DFT results

Task: estimate the r²SCAN result for the (101) surface of Sr3Cu2Sc2O5S2 in I4/mmm (ending in S over Cu, from the bulk band edges).
Answer: ionization energy 3.5 eV

Task: estimate the HSE06 result for a (1 0 -1)-oriented Ba2SiTe4 surface in P21/m (outermost layer Ba, subsurface Te, from the bulk band edges).
Answer: ionization energy 4.4 eV